First-principles data

[r2SCAN+rVV10] amorphous Al2O3 with 7.2 F per nm², ligand transfer F* + SiHCl(CH3)2 → Cl* + SiHF(CH3)2, which hands Cl to a top Al atom (originally bonded to 2 O and 2 F), 1.11 nm² cell (remark: one patch of a glass that a learned potential made; the surface is metastable, as it has a lower form): Bader charge of the reacting Al atom at the transition state = 2.59 e, Bader charge of the reacting F atom at the transition state = -0.91 e, Bader charge of the reacting Si atom at the transition state = 2.92 e, Bader charge of the reacting Cl atom at the transition state = -0.78 e